| Formula | Space group | Functional | Remark | Result | expt. |
|---|---|---|---|---|---|
| Hf₄SiN₃ | P6₃/mmc, hexagonal | the RPA on formation and cohesion (on r²SCAN's orbitals) | - | ΔEf^RPA -1.43 eV/atom; cohesive energy in the random-phase approximation 6.95 eV/atom | - |
| Cd₂TiO₄ | Pbam, orthorhombic | the RPA on formation and cohesion (on r²SCAN's orbitals) | from hcp Ti | ΔEf^RPA -2.08 eV/atom | - |
| rock-salt NbC | Fm-3m | the RPA on formation and cohesion (on r²SCAN's orbitals) | - | ΔEf^RPA -0.66 eV/atom; cohesive energy in the random-phase approximation 7.69 eV/atom | formation enthalpy -140.6 kJ/mol (face-centred cubic), cohesive energy 8.17 eV per atom (cubic, atomization energy from thermochemical data at 298 K) |
| La3MgO | Pm-3m | the RPA on formation and cohesion (on r²SCAN's orbitals) | - | ΔEf^RPA -1.26 eV/atom | - |
| Y3N2 | R-3m | the RPA on formation and cohesion (on r²SCAN's orbitals) | - | ΔEf^RPA -1.46 eV/atom; cohesive energy in the random-phase approximation 5.93 eV/atom | - |
| WGeAs | C2/m | the RPA on formation and cohesion (on r²SCAN's orbitals) | - | ΔEf^RPA -0.05 eV/atom; cohesive energy in the random-phase approximation 5.09 eV/atom | - |
| Tm4Ga3Si | Pmm2 | the RPA on formation and cohesion (on r²SCAN's orbitals) | - | ΔEf^RPA -0.74 eV/atom | - |
| Ba₂LaO₃ | Immm, orthorhombic | the RPA on formation and cohesion (on r²SCAN's orbitals) | - | ΔEf^RPA -2.82 eV/atom | - |
| SrMg₂Ag₄ | I4/mmm, tetragonal | the RPA on formation and cohesion (on r²SCAN's orbitals) | - | ΔEf^RPA -0.21 eV/atom; cohesive energy in the random-phase approximation 2.38 eV/atom | - |
| Mo₅B₃ | I4/mcm, tetragonal | the RPA on formation and cohesion (on r²SCAN's orbitals) | - | ΔEf^RPA -0.36 eV/atom; cohesive energy in the random-phase approximation 6.42 eV/atom | - |
| NiIrO₄ | Cmmm, orthorhombic | the RPA on formation and cohesion (on r²SCAN's orbitals) | - | ΔEf^RPA -0.79 eV/atom; cohesive energy in the random-phase approximation 4.34 eV/atom | - |